Computed values

According to DFT (r2SCAN), CuRh₂Pt (space group I-4m2, No. 119) has a 300 K lattice-scattering resistivity in the basal plane of 6.514 μΩ-cm, a ρ_c (phonon-limited, 300 K) of 18.77 μΩ-cm, an electron-phonon coupling constant λ of 0.174 and an electron mean free path at 300 K of 14.41 nm.